| Formula | Theory | d(Ti–N) at the transition state for the bond being cleaved [Å] | ν_imag of the transition state (magnitude, slab frozen) [cm-1] | net QTAIM charge on the adsorbate in the transition state [e] | ZPE correction to E_a,fwd [eV] |
|---|---|---|---|---|---|
| reaction Ti(N(CH3)2)3Cp(NH)* → Ti(N(CH3)2)2Cp(NH)* + N(CH3)2* on N/Ti-terminated TiN(100) | rev-vdW-DF2 | 2.72 | 59 | -1.17 | -0.02 |
| reaction Ti(N(CH3)2)2Cl* → Ti(N(CH3)2)Cl* + N(CH3)2* on Al-terminated γ-TiAl(110) | rev-vdW-DF2 | 2.87 | 109 | -1.35 | -0.06 |